formula & symmetry & case & method & remark & result \\
\hline
AgCs2GaF6 & P-3m1 & - & r²SCAN & - & calculated smallest direct gap 3.749 eV \\
TeSeO$_4$ & Pmc2$_1$ & - & DD-r2SCANH & - & calculated band gap 5.58 eV \\
GaAlNAs & P3m1 & at 9 GPa & HSE & - & volume 15.3 Å³/atom \\
GaAlO2 & R-3m & +1.2% uniaxial strain along [1-100] & HSE & doubtful & calculated smallest direct gap 1.036 eV \\
Mn2SnSe4 & Cmmm & - & AM05 & - & net moment 0.00 μB/atom \\
InAg$_2$Bi & Pmmn & - & r²SCAN & - & density of states within about 0.2 eV of the Fermi level 0.395 states/eV per atom \\
NbIn$_2$ & P4/mmm & - & TM & - & calculated band gap 0.00 eV \\
HfRu$_4$Zn$_2$Ge & P4/mmm & - & HSE & - & calculated band gap 0.00 eV \\